Relaxed structures from a DFT study of the etch step (*N)SiF3 + HF(g) + NH3(g) → *NH + NH3(g) + SiF4(g) (HF breaking the last Si-N back bond, with NH3 as the proton's relay; once the site has reacted with 2 HF) on amorphous Si3N4 with 4.3 NH2 and 4.3 NH per nm²

They can include metastable forms, forms that only their symmetry keeps from distorting, and reference structures, such as a clean host or a free molecule. Many lattices were held, and may come from another functional. Learned potentials proposed many of the starting structures, and made any amorphous part.

A slab (4 F, 32 H, 46 N and 31 Si atoms), relaxed in r2SCAN+rVV10 with the first 39 atoms held:
113
Lattice="10.7284 0 0 0.5929 10.8538 0 0 0 25" pbc="T T F"
H 2.188 4.547 6
H 5.754 2.33 6.18
H 10.494 4.261 6.169
H 3.997 7.335 6.398
H 6.981 8.052 6.418
H 3.483 2.948 6.589
H 6.258 10.457 6.727
H 5.228 4.859 6.786
Si 1.007 4.577 6.898
H 1.956 8.568 7.009
H 10.335 1.802 7.179
N 3.734 6.919 7.282
Si 5.192 1.868 7.478
N 3.711 2.662 7.536
N 8.811 6.255 7.483
H 2.967 10.382 7.474
N 5.474 0.144 7.553
H 8.732 0.884 7.606
H 11.187 8.916 7.608
N 0.959 6.191 7.706
Si 7.428 7.49 7.714
N 8.138 0.096 7.828
Si 4.791 5.75 7.882
Si 2.231 7.385 7.867
N 10.335 8.554 8.019
N 1.193 3.546 8.275
Si 10.277 6.88 8.401
N 3.258 10.443 8.433
Si 10.619 2.415 8.501
N 6.178 6.616 8.522
Si 6.697 0.455 8.707
N 6.376 2.136 8.839
Si 2.889 3.427 8.774
Si 9.291 9.658 8.783
Si 8.696 4.95 8.914
N 7.897 8.588 8.904
N 9.094 3.269 8.985
N 3.942 4.813 9.137
N 2.371 7.853 9.543
Si 2.26 0.787 9.64
N 0.537 1.147 9.59
Si 3.484 9.262 9.638
Si 7.47 3.044 9.83
N 9.794 5.98 9.782
N 7.273 4.747 9.872
N 3.095 2.239 9.978
N 4.988 8.64 10.004
Si 6.657 8.908 10.045
Si 6.434 6.196 10.203
N 9.659 10.439 10.32
N 7.109 10.528 10.342
Si 3.91 5.093 10.829
Si 10.495 0.286 10.903
N 3.404 10.549 10.868
Si 1.966 7.076 11.099
N 7.094 7.556 11.059
N 5.023 6.276 11.232
N 2.282 5.365 11.272
Si 10.043 5.798 11.437
N 7.697 2.56 11.471
Si 8.421 10.335 11.524
Si 3.638 2.436 11.614
N 4.598 3.794 11.625
Si 4.706 7.922 11.589
N 11.108 7.12 11.733
N 10.49 4.153 11.772
N 0.968 9.793 11.766
N 3.052 7.985 12.135
N 4.752 1.26 12.201
N 10.229 1.42 12.169
Si 9.334 2.886 12.249
Si 4.499 10.646 12.245
Si 1.409 4.263 12.369
N 8.939 8.869 12.438
H 1.478 2.023 12.513
N 2.205 2.746 12.521
H 5.059 3.994 12.512
Si 7.894 7.5 12.55
Si 10.637 8.606 12.486
N 5.436 9.207 12.516
Si 6.434 1.804 12.551
N 8.792 6.069 12.564
N 7.398 0.43 12.885
Si 2.193 9.332 12.892
H 10.172 0.939 13.063
H 8.569 5.3 13.188
H 5.603 9.151 13.517
N 3.274 10.521 13.524
H 7.764 10.715 13.692
N 6.149 2.893 13.847
N 9.058 3.276 13.921
H 5.973 7.154 13.921
N 0.912 8.753 13.928
N 1.303 4.87 13.988
N 6.962 7.35 14.046
H 1.074 5.849 14.104
H 6.935 3.399 14.232
H 9.912 3.66 14.329
H 8.726 2.518 14.508
H 5.504 2.563 14.555
H 2.079 4.618 14.588
H 7.329 6.546 14.55
H 1.028 8.03 14.627
Si 2.46 0.469 14.974
F 5.929 10.806 14.985
F 0.964 0.98 15.122
F 3.352 1.749 15.202
H 6.215 10.123 15.721
H 6.904 8.372 15.818
F 3.272 10.388 16.237
N 6.641 9.058 16.538
H 5.894 8.681 17.108
H 7.438 9.253 17.132

A slab (4 F, 32 H, 46 N and 31 Si atoms), relaxed in r2SCAN+rVV10 with the first 39 atoms held:
113
Lattice="10.7284 0 0 0.5929 10.8538 0 0 0 25" pbc="T T F"
H 2.188 4.547 6
H 5.754 2.33 6.18
H 10.494 4.261 6.169
H 3.997 7.335 6.398
H 6.981 8.052 6.418
H 3.483 2.948 6.589
H 6.258 10.457 6.727
H 5.228 4.859 6.786
Si 1.007 4.577 6.898
H 1.956 8.568 7.009
H 10.335 1.802 7.179
N 3.734 6.919 7.282
Si 5.192 1.868 7.478
N 3.711 2.662 7.536
N 8.811 6.255 7.483
H 2.967 10.382 7.474
N 5.474 0.144 7.553
H 8.732 0.884 7.606
H 11.187 8.916 7.608
N 0.959 6.191 7.706
Si 7.428 7.49 7.714
N 8.138 0.096 7.828
Si 4.791 5.75 7.882
Si 2.231 7.385 7.867
N 10.335 8.554 8.019
N 1.193 3.546 8.275
Si 10.277 6.88 8.401
N 3.258 10.443 8.433
Si 10.619 2.415 8.501
N 6.178 6.616 8.522
Si 6.697 0.455 8.707
N 6.376 2.136 8.839
Si 2.889 3.427 8.774
Si 9.291 9.658 8.783
Si 8.696 4.95 8.914
N 7.897 8.588 8.904
N 9.094 3.269 8.985
N 3.942 4.813 9.137
N 2.371 7.853 9.543
Si 2.257 0.788 9.645
N 0.534 1.147 9.592
Si 3.481 9.266 9.641
Si 7.47 3.043 9.83
N 9.796 5.975 9.779
N 7.274 4.746 9.873
N 3.083 2.247 9.984
N 4.989 8.643 10.007
Si 6.659 8.904 10.044
Si 6.436 6.194 10.2
N 9.672 10.43 10.323
N 7.116 10.523 10.344
Si 3.92 5.09 10.829
Si 10.505 0.289 10.916
N 3.402 10.55 10.87
N 7.119 7.545 11.044
Si 1.97 7.076 11.108
N 5.028 6.28 11.237
N 2.296 5.359 11.294
Si 10.051 5.791 11.431
N 7.698 2.555 11.471
Si 8.432 10.335 11.518
Si 3.663 2.437 11.605
N 4.649 3.785 11.58
Si 4.681 7.923 11.586
N 11.106 7.12 11.721
N 10.497 4.146 11.766
N 0.977 9.802 11.788
N 3.042 7.991 12.147
N 4.767 1.246 12.162
N 10.218 1.418 12.179
Si 9.337 2.884 12.248
Si 4.498 10.634 12.25
Si 1.412 4.257 12.385
Si 6.428 1.802 12.538
H 5.066 3.996 12.486
Si 7.917 7.499 12.523
Si 10.652 8.603 12.49
N 8.945 8.874 12.455
N 5.456 9.181 12.516
N 2.286 2.793 12.573
N 8.802 6.064 12.568
N 7.401 0.432 12.882
H 1.708 2.029 12.913
Si 2.195 9.359 12.942
H 10.171 0.932 13.07
H 8.568 5.287 13.177
H 5.453 9.086 13.527
N 3.322 10.498 13.552
H 7.771 10.689 13.666
N 6.135 2.865 13.854
N 9.046 3.296 13.915
H 6.005 7.12 13.906
N 0.9 8.737 13.935
N 1.237 4.863 14
H 0.915 5.817 14.103
N 6.986 7.35 14.053
H 6.899 3.387 14.256
H 9.899 3.68 14.325
H 8.704 2.545 14.506
H 5.436 2.572 14.526
H 7.366 6.541 14.541
H 2.027 4.694 14.61
H 1.016 8.051 14.667
F 4.833 0.134 14.795
Si 3.057 0.072 15.199
H 7.038 8.517 15.206
F 3.258 1.614 15.622
H 6.387 10.084 15.573
F 1.517 0.025 15.74
N 6.984 9.305 15.971
H 7.913 9.633 16.22
F 4.117 9.75 16.241
H 6.502 8.96 16.797

A slab (4 F, 32 H, 46 N and 31 Si atoms), relaxed in r2SCAN+rVV10 with the first 39 atoms held:
113
Lattice="10.7284 0 0 0.5929 10.8538 0 0 0 25" pbc="T T F"
H 2.188 4.547 6
H 5.754 2.33 6.18
H 10.494 4.261 6.169
H 3.997 7.335 6.398
H 6.981 8.052 6.418
H 3.483 2.948 6.589
H 6.258 10.457 6.727
H 5.228 4.859 6.786
Si 1.007 4.577 6.898
H 1.956 8.568 7.009
H 10.335 1.802 7.179
N 3.734 6.919 7.282
Si 5.192 1.868 7.478
N 3.711 2.662 7.536
N 8.811 6.255 7.483
H 2.967 10.382 7.474
N 5.474 0.144 7.553
H 8.732 0.884 7.606
H 11.187 8.916 7.608
N 0.959 6.191 7.706
Si 7.428 7.49 7.714
N 8.138 0.096 7.828
Si 4.791 5.75 7.882
Si 2.231 7.385 7.867
N 10.335 8.554 8.019
N 1.193 3.546 8.275
Si 10.277 6.88 8.401
N 3.258 10.443 8.433
Si 10.619 2.415 8.501
N 6.178 6.616 8.522
Si 6.697 0.455 8.707
N 6.376 2.136 8.839
Si 2.889 3.427 8.774
Si 9.291 9.658 8.783
Si 8.696 4.95 8.914
N 7.897 8.588 8.904
N 9.094 3.269 8.985
N 3.942 4.813 9.137
N 2.371 7.853 9.543
Si 2.259 0.79 9.642
N 0.538 1.153 9.586
Si 3.481 9.264 9.631
Si 7.469 3.043 9.834
N 9.798 5.973 9.79
N 7.274 4.746 9.871
N 3.086 2.247 9.991
N 4.989 8.64 9.969
Si 6.658 8.912 10.04
Si 6.439 6.196 10.203
N 7.108 10.531 10.34
N 9.655 10.458 10.31
Si 3.917 5.089 10.824
Si 10.497 0.291 10.894
N 3.401 10.545 10.863
Si 1.961 7.077 11.099
N 7.088 7.56 11.057
N 5.022 6.276 11.227
N 2.29 5.365 11.278
N 7.694 2.561 11.48
Si 10.024 5.799 11.455
Si 8.423 10.341 11.515
Si 3.649 2.438 11.627
N 4.624 3.791 11.606
Si 4.727 7.93 11.553
N 11.106 7.109 11.749
N 0.981 9.778 11.711
N 10.494 4.163 11.837
N 3.057 7.978 12.142
N 4.759 1.25 12.193
N 10.229 1.409 12.174
Si 4.493 10.635 12.237
Si 9.335 2.872 12.263
Si 1.437 4.284 12.39
N 8.948 8.878 12.411
H 5.066 4.001 12.501
Si 10.644 8.616 12.475
N 5.459 9.202 12.477
Si 6.427 1.8 12.556
N 2.252 2.785 12.574
N 8.746 6.068 12.563
Si 7.883 7.526 12.557
H 1.617 2.017 12.784
N 7.395 0.426 12.885
Si 2.193 9.398 12.883
H 10.176 0.916 13.061
H 8.528 5.311 13.201
H 5.473 9.118 13.492
N 3.317 10.499 13.523
H 3.551 7.201 13.688
H 7.86 10.718 13.717
N 6.116 2.848 13.878
N 9.015 3.228 13.937
N 0.904 8.811 13.898
N 1.531 4.999 13.99
N 6.961 7.417 14.053
H 0.894 5.763 14.194
H 6.873 3.365 14.301
H 9.838 3.597 14.402
H 5.427 2.521 14.547
H 8.647 2.466 14.496
H 4.998 6.766 14.459
H 6.786 8.289 14.547
N 3.973 6.848 14.597
H 1.497 4.311 14.736
H 7.465 6.819 14.702
H 3.504 5.954 14.777
H 0.958 8.286 14.756
F 5.222 9.848 15.15
Si 3.67 10.612 15.224
H 3.774 7.557 15.321
F 3.897 1.122 15.583
F 1.688 0.436 15.765
F 3.203 9.184 15.97

A slab (4 F, 32 H, 46 N and 31 Si atoms), relaxed in r2SCAN+rVV10 with the first 39 atoms held:
113
Lattice="10.7284 0 0 0.5929 10.8538 0 0 0 25" pbc="T T F"
H 2.188 4.547 6
H 5.754 2.33 6.18
H 10.494 4.261 6.169
H 3.997 7.335 6.398
H 6.981 8.052 6.418
H 3.483 2.948 6.589
H 6.258 10.457 6.727
H 5.228 4.859 6.786
Si 1.007 4.577 6.898
H 1.956 8.568 7.009
H 10.335 1.802 7.179
N 3.734 6.919 7.282
Si 5.192 1.868 7.478
N 3.711 2.662 7.536
N 8.811 6.255 7.483
H 2.967 10.382 7.474
N 5.474 0.144 7.553
H 8.732 0.884 7.606
H 11.187 8.916 7.608
N 0.959 6.191 7.706
Si 7.428 7.49 7.714
N 8.138 0.096 7.828
Si 4.791 5.75 7.882
Si 2.231 7.385 7.867
N 10.335 8.554 8.019
N 1.193 3.546 8.275
Si 10.277 6.88 8.401
N 3.258 10.443 8.433
Si 10.619 2.415 8.501
N 6.178 6.616 8.522
Si 6.697 0.455 8.707
N 6.376 2.136 8.839
Si 2.889 3.427 8.774
Si 9.291 9.658 8.783
Si 8.696 4.95 8.914
N 7.897 8.588 8.904
N 9.094 3.269 8.985
N 3.942 4.813 9.137
N 2.371 7.853 9.543
Si 2.256 0.788 9.632
N 0.537 1.137 9.576
Si 3.481 9.262 9.64
Si 7.468 3.047 9.828
N 9.798 5.972 9.78
N 7.268 4.747 9.86
N 3.087 2.242 9.977
N 4.985 8.641 9.992
Si 6.656 8.913 10.048
Si 6.441 6.198 10.204
N 9.67 10.412 10.319
N 7.119 10.533 10.342
Si 3.905 5.1 10.829
Si 10.49 0.287 10.896
N 3.393 10.561 10.881
Si 1.961 7.08 11.096
N 7.096 7.563 11.067
N 5.029 6.275 11.23
N 2.274 5.371 11.258
Si 10.05 5.794 11.436
N 7.684 2.574 11.47
Si 8.43 10.335 11.525
Si 3.626 2.432 11.611
Si 4.709 7.92 11.585
N 4.561 3.803 11.652
N 11.1 7.136 11.715
N 10.515 4.163 11.805
N 0.979 9.828 11.812
N 10.183 1.435 12.113
N 3.051 7.988 12.139
N 4.759 1.265 12.175
Si 9.328 2.906 12.247
Si 4.514 10.649 12.224
H 1.401 2.027 12.309
Si 1.445 4.268 12.39
Si 6.433 1.817 12.547
N 2.166 2.684 12.514
H 5.048 3.999 12.526
N 8.741 6.033 12.506
Si 7.925 7.51 12.543
Si 10.646 8.612 12.493
N 8.955 8.885 12.451
N 5.434 9.221 12.478
N 7.372 0.425 12.876
Si 2.183 9.316 12.93
H 10.3 1.021 13.032
H 8.696 5.392 13.291
H 5.733 9.039 13.433
N 3.342 10.465 13.637
H 7.915 10.757 13.74
N 6.157 2.886 13.852
N 9.062 3.257 13.927
N 0.91 8.7 13.937
N 1.507 4.939 13.965
H 1.727 5.916 14.088
N 7.038 7.523 14.057
H 6.931 3.408 14.238
H 6.582 6.631 14.237
H 3.887 9.853 14.32
H 9.907 3.629 14.355
F 0.75 0.896 14.452
H 8.731 2.488 14.498
H 5.452 2.623 14.529
H 0.993 7.956 14.615
H 1.872 4.352 14.705
H 7.675 7.693 14.831
Si 2.291 0.977 14.981
F 3.91 1.262 14.973
H 5.452 8.315 15.456
F 2.026 2.461 15.598
N 4.573 8.797 15.622
H 3.893 8.114 15.938
F 2.193 0.006 16.252
H 4.689 9.462 16.378

A slab (4 F, 32 H, 46 N and 31 Si atoms), relaxed in r2SCAN+rVV10 with the first 39 atoms held:
113
Lattice="10.7284 0 0 0.5929 10.8538 0 0 0 25" pbc="T T F"
H 2.188 4.547 6
H 5.754 2.33 6.18
H 10.494 4.261 6.169
H 3.997 7.335 6.398
H 6.981 8.052 6.418
H 3.483 2.948 6.589
H 6.258 10.457 6.727
H 5.228 4.859 6.786
Si 1.007 4.577 6.898
H 1.956 8.568 7.009
H 10.335 1.802 7.179
N 3.734 6.919 7.282
Si 5.192 1.868 7.478
N 3.711 2.662 7.536
N 8.811 6.255 7.483
H 2.967 10.382 7.474
N 5.474 0.144 7.553
H 8.732 0.884 7.606
H 11.187 8.916 7.608
N 0.959 6.191 7.706
Si 7.428 7.49 7.714
N 8.138 0.096 7.828
Si 4.791 5.75 7.882
Si 2.231 7.385 7.867
N 10.335 8.554 8.019
N 1.193 3.546 8.275
Si 10.277 6.88 8.401
N 3.258 10.443 8.433
Si 10.619 2.415 8.501
N 6.178 6.616 8.522
Si 6.697 0.455 8.707
N 6.376 2.136 8.839
Si 2.889 3.427 8.774
Si 9.291 9.658 8.783
Si 8.696 4.95 8.914
N 7.897 8.588 8.904
N 9.094 3.269 8.985
N 3.942 4.813 9.137
N 2.371 7.853 9.543
Si 2.255 0.789 9.631
N 0.536 1.136 9.576
Si 3.479 9.262 9.64
Si 7.467 3.047 9.827
N 9.798 5.972 9.78
N 7.268 4.748 9.862
N 3.085 2.243 9.978
N 4.984 8.644 9.992
Si 6.655 8.914 10.046
Si 6.44 6.199 10.203
N 9.674 10.403 10.321
N 7.12 10.532 10.342
Si 3.902 5.101 10.829
Si 10.492 0.283 10.898
N 3.39 10.562 10.879
Si 1.96 7.083 11.097
N 7.091 7.565 11.067
N 5.027 6.275 11.23
N 2.271 5.372 11.256
Si 10.053 5.799 11.438
N 7.681 2.574 11.469
Si 8.432 10.33 11.526
Si 3.621 2.43 11.613
Si 4.707 7.922 11.583
N 4.551 3.804 11.658
N 11.1 7.142 11.709
N 10.514 4.165 11.803
N 0.982 9.834 11.829
N 10.178 1.439 12.106
N 3.052 7.987 12.141
N 4.759 1.263 12.172
Si 9.326 2.909 12.242
Si 4.511 10.65 12.219
H 1.388 2.027 12.279
Si 1.444 4.267 12.388
Si 6.433 1.814 12.545
N 2.153 2.674 12.513
H 5.047 3.999 12.526
N 8.756 6.046 12.517
Si 7.917 7.509 12.545
Si 10.647 8.611 12.501
N 8.954 8.881 12.455
N 5.428 9.219 12.485
N 7.376 0.424 12.875
Si 2.187 9.311 12.946
H 10.286 1.023 13.025
H 8.656 5.369 13.265
H 5.706 9.06 13.451
N 3.344 10.477 13.642
H 7.918 10.748 13.735
N 6.158 2.881 13.85
N 9.055 3.266 13.921
N 0.912 8.688 13.945
N 1.52 4.946 13.957
N 6.999 7.494 14.04
H 1.8 5.908 14.075
H 6.291 6.762 14.051
H 6.922 3.419 14.234
H 3.948 9.946 14.336
F 0.699 0.849 14.432
H 9.896 3.646 14.35
H 8.725 2.498 14.496
H 5.425 2.655 14.509
H 0.996 7.936 14.614
H 1.843 4.349 14.708
H 7.624 7.291 14.817
F 3.825 1.402 14.925
Si 2.23 1.014 14.96
H 5.897 8.799 15.545
F 1.879 2.473 15.597
N 5.088 9.397 15.693
H 5.406 10.305 16.018
F 2.2 0.041 16.232
H 4.522 9.011 16.44

A slab (4 F, 32 H, 46 N and 31 Si atoms), relaxed in r2SCAN+rVV10 with the first 39 atoms held:
113
Lattice="10.7284 0 0 0.5929 10.8538 0 0 0 25" pbc="T T F"
H 2.188 4.547 6
H 5.754 2.33 6.18
H 10.494 4.261 6.169
H 3.997 7.335 6.398
H 6.981 8.052 6.418
H 3.483 2.948 6.589
H 6.258 10.457 6.727
H 5.228 4.859 6.786
Si 1.007 4.577 6.898
H 1.956 8.568 7.009
H 10.335 1.802 7.179
N 3.734 6.919 7.282
Si 5.192 1.868 7.478
N 3.711 2.662 7.536
N 8.811 6.255 7.483
H 2.967 10.382 7.474
N 5.474 0.144 7.553
H 8.732 0.884 7.606
H 11.187 8.916 7.608
N 0.959 6.191 7.706
Si 7.428 7.49 7.714
N 8.138 0.096 7.828
Si 4.791 5.75 7.882
Si 2.231 7.385 7.867
N 10.335 8.554 8.019
N 1.193 3.546 8.275
Si 10.277 6.88 8.401
N 3.258 10.443 8.433
Si 10.619 2.415 8.501
N 6.178 6.616 8.522
Si 6.697 0.455 8.707
N 6.376 2.136 8.839
Si 2.889 3.427 8.774
Si 9.291 9.658 8.783
Si 8.696 4.95 8.914
N 7.897 8.588 8.904
N 9.094 3.269 8.985
N 3.942 4.813 9.137
N 2.371 7.853 9.543
Si 2.261 0.79 9.64
N 0.542 1.154 9.592
Si 3.484 9.262 9.638
Si 7.466 3.045 9.829
N 9.794 5.976 9.781
N 7.275 4.748 9.874
N 3.094 2.248 9.988
N 4.988 8.633 9.987
Si 6.657 8.911 10.054
Si 6.444 6.201 10.205
N 9.68 10.437 10.313
N 7.123 10.532 10.342
Si 3.925 5.09 10.825
Si 10.509 0.295 10.912
N 3.402 10.554 10.864
Si 1.974 7.066 11.101
N 7.109 7.557 11.065
N 5.034 6.275 11.239
N 2.3 5.348 11.293
Si 10.036 5.801 11.437
N 7.685 2.556 11.471
Si 8.444 10.329 11.511
Si 3.668 2.439 11.612
N 4.661 3.783 11.581
Si 4.699 7.925 11.582
N 11.113 7.117 11.72
N 10.486 4.154 11.781
N 0.986 9.81 11.788
N 3.05 7.973 12.135
N 4.76 1.249 12.203
N 10.215 1.428 12.169
Si 9.323 2.888 12.248
Si 4.481 10.637 12.244
Si 1.402 4.258 12.377
N 8.972 8.879 12.429
Si 6.435 1.782 12.543
H 5.095 4.037 12.461
Si 10.663 8.606 12.481
N 5.446 9.215 12.471
N 2.286 2.799 12.572
N 8.785 6.076 12.568
Si 7.917 7.527 12.554
N 7.406 0.415 12.875
H 1.693 2.025 12.86
Si 2.205 9.333 12.92
H 10.173 0.945 13.06
H 8.574 5.328 13.221
H 5.685 9.08 13.45
N 3.284 10.521 13.523
H 7.92 10.711 13.714
N 6.168 2.738 13.946
N 9.005 3.296 13.908
N 0.916 8.727 13.937
N 1.228 4.854 14.004
H 0.726 5.73 14.103
H 6.194 6.966 14.078
N 7.01 7.573 14.058
H 6.808 3.458 14.248
H 5.238 2.815 14.329
H 9.859 3.636 14.349
H 3.74 10.322 14.416
H 8.604 2.568 14.488
H 2.091 4.911 14.534
H 1.041 7.971 14.596
H 7.602 7.283 14.831
F 0.677 1.59 15.02
H 5.596 0.462 15.323
H 6.426 9.687 15.36
F 3.193 2.16 15.467
N 5.747 10.424 15.541
Si 1.859 1.576 16.037
H 5.569 10.42 16.54
F 2.106 0.125 16.567
F 1.445 2.466 17.26

A slab (4 F, 32 H, 46 N and 31 Si atoms), relaxed in r2SCAN+rVV10 with the first 39 atoms held:
113
Lattice="10.7284 0 0 0.5929 10.8538 0 0 0 25" pbc="T T F"
H 2.188 4.547 6
H 5.754 2.33 6.18
H 10.494 4.261 6.169
H 3.997 7.335 6.398
H 6.981 8.052 6.418
H 3.483 2.948 6.589
H 6.258 10.457 6.727
H 5.228 4.859 6.786
Si 1.007 4.577 6.898
H 1.956 8.568 7.009
H 10.335 1.802 7.179
N 3.734 6.919 7.282
Si 5.192 1.868 7.478
N 3.711 2.662 7.536
N 8.811 6.255 7.483
H 2.967 10.382 7.474
N 5.474 0.144 7.553
H 8.732 0.884 7.606
H 11.187 8.916 7.608
N 0.959 6.191 7.706
Si 7.428 7.49 7.714
N 8.138 0.096 7.828
Si 4.791 5.75 7.882
Si 2.231 7.385 7.867
N 10.335 8.554 8.019
N 1.193 3.546 8.275
Si 10.277 6.88 8.401
N 3.258 10.443 8.433
Si 10.619 2.415 8.501
N 6.178 6.616 8.522
Si 6.697 0.455 8.707
N 6.376 2.136 8.839
Si 2.889 3.427 8.774
Si 9.291 9.658 8.783
Si 8.696 4.95 8.914
N 7.897 8.588 8.904
N 9.094 3.269 8.985
N 3.942 4.813 9.137
N 2.371 7.853 9.543
Si 2.26 0.788 9.635
N 0.54 1.151 9.586
Si 3.482 9.262 9.644
Si 7.468 3.047 9.829
N 9.798 5.975 9.784
N 7.274 4.751 9.876
N 3.092 2.241 9.981
N 4.989 8.649 10.016
Si 6.656 8.909 10.041
Si 6.434 6.205 10.212
N 7.106 10.53 10.346
N 9.659 10.459 10.306
Si 3.912 5.093 10.824
Si 10.503 0.279 10.895
N 3.401 10.555 10.863
Si 1.966 7.08 11.099
N 7.066 7.577 11.082
N 5.019 6.272 11.235
N 2.282 5.365 11.262
Si 10.029 5.801 11.446
N 7.693 2.552 11.47
Si 8.429 10.337 11.513
Si 3.636 2.434 11.615
N 4.601 3.788 11.616
Si 4.724 7.925 11.608
N 11.109 7.109 11.745
N 0.976 9.776 11.737
N 10.486 4.153 11.799
N 3.052 7.98 12.133
N 4.745 1.253 12.213
N 10.236 1.411 12.164
Si 9.333 2.872 12.246
Si 4.479 10.638 12.246
Si 1.422 4.278 12.357
N 8.949 8.878 12.399
Si 6.43 1.796 12.546
H 1.482 2.035 12.521
N 2.208 2.758 12.532
H 5.08 3.985 12.492
Si 10.636 8.609 12.475
N 8.771 6.076 12.556
Si 7.884 7.524 12.578
N 5.387 9.201 12.597
N 7.399 0.427 12.885
Si 2.188 9.322 12.891
H 10.175 0.926 13.055
H 8.499 5.309 13.16
N 3.233 10.547 13.508
H 5.183 9.023 13.592
H 7.837 10.693 13.696
N 6.138 2.873 13.852
N 9.017 3.227 13.922
N 0.893 8.785 13.922
N 1.491 4.984 13.953
H 4.968 5.84 13.969
N 7.018 7.329 14.041
H 0.891 5.78 14.137
H 6.909 3.383 14.262
H 3.332 5.721 14.317
H 9.84 3.611 14.375
H 8.681 2.45 14.482
H 5.426 2.603 14.517
H 6.414 7.994 14.504
H 1.425 4.31 14.708
N 4.256 6.004 14.68
H 7.522 6.793 14.735
H 0.993 8.124 14.68
Si 2.403 0.463 14.968
F 1.125 1.41 14.99
H 4.376 7.274 14.987
F 4.584 8.353 15.186
F 3.637 1.393 15.322
H 4.475 5.405 15.47
F 2.77 10.367 16.2

A slab (4 F, 32 H, 46 N and 31 Si atoms), relaxed in r2SCAN+rVV10 with the first 39 atoms held:
113
Lattice="10.7284 0 0 0.5929 10.8538 0 0 0 25" pbc="T T F"
H 2.188 4.547 6
H 5.754 2.33 6.18
H 10.494 4.261 6.169
H 3.997 7.335 6.398
H 6.981 8.052 6.418
H 3.483 2.948 6.589
H 6.258 10.457 6.727
H 5.228 4.859 6.786
Si 1.007 4.577 6.898
H 1.956 8.568 7.009
H 10.335 1.802 7.179
N 3.734 6.919 7.282
Si 5.192 1.868 7.478
N 3.711 2.662 7.536
N 8.811 6.255 7.483
H 2.967 10.382 7.474
N 5.474 0.144 7.553
H 8.732 0.884 7.606
H 11.187 8.916 7.608
N 0.959 6.191 7.706
Si 7.428 7.49 7.714
N 8.138 0.096 7.828
Si 4.791 5.75 7.882
Si 2.231 7.385 7.867
N 10.335 8.554 8.019
N 1.193 3.546 8.275
Si 10.277 6.88 8.401
N 3.258 10.443 8.433
Si 10.619 2.415 8.501
N 6.178 6.616 8.522
Si 6.697 0.455 8.707
N 6.376 2.136 8.839
Si 2.889 3.427 8.774
Si 9.291 9.658 8.783
Si 8.696 4.95 8.914
N 7.897 8.588 8.904
N 9.094 3.269 8.985
N 3.942 4.813 9.137
N 2.371 7.853 9.543
Si 2.261 0.788 9.638
N 0.541 1.152 9.585
Si 3.484 9.26 9.639
Si 7.469 3.045 9.832
N 9.793 5.981 9.782
N 7.273 4.748 9.87
N 3.092 2.243 9.986
N 4.989 8.646 10.01
Si 6.656 8.91 10.041
Si 6.435 6.199 10.208
N 7.104 10.532 10.343
N 9.654 10.463 10.306
Si 3.916 5.087 10.827
Si 10.497 0.289 10.891
N 3.402 10.549 10.866
Si 1.97 7.067 11.099
N 7.069 7.571 11.076
N 5.021 6.271 11.228
N 2.289 5.357 11.277
Si 10.03 5.792 11.438
N 7.697 2.554 11.474
Si 8.424 10.339 11.511
Si 3.644 2.44 11.621
N 4.62 3.787 11.611
Si 4.737 7.919 11.601
N 11.112 7.103 11.743
N 0.975 9.774 11.711
N 10.492 4.149 11.775
N 3.059 7.972 12.142
N 4.75 1.257 12.219
N 10.235 1.411 12.168
Si 4.491 10.642 12.239
Si 9.339 2.879 12.254
Si 1.409 4.271 12.377
N 8.951 8.876 12.392
H 5.075 4.005 12.496
N 8.75 6.052 12.53
Si 10.637 8.608 12.457
Si 6.438 1.802 12.553
H 1.527 2.032 12.62
N 2.233 2.77 12.556
Si 7.896 7.514 12.564
N 5.421 9.212 12.55
N 7.395 0.422 12.883
Si 2.189 9.339 12.857
H 10.172 0.926 13.059
H 8.579 5.319 13.211
N 3.254 10.52 13.509
H 5.409 9.109 13.566
H 7.863 10.71 13.713
N 6.158 2.87 13.864
N 9.06 3.266 13.924
N 0.898 8.801 13.9
N 1.284 4.887 13.991
H 0.992 5.844 14.136
N 7.03 7.376 14.051
H 6.926 3.398 14.253
H 9.911 3.65 14.336
H 3.454 7.106 14.266
H 8.723 2.514 14.516
H 5.463 2.597 14.548
H 2.011 4.613 14.637
H 6.733 8.192 14.574
H 4.904 6.519 14.74
H 7.508 6.753 14.692
H 0.962 8.174 14.689
Si 2.421 0.376 15.002
F 1.137 1.308 15.037
N 4.101 7.066 15.056
F 3.637 1.297 15.416
H 4.699 8.333 15.375
F 5.274 9.199 15.479
H 3.653 6.586 15.829
F 2.752 10.198 16.166
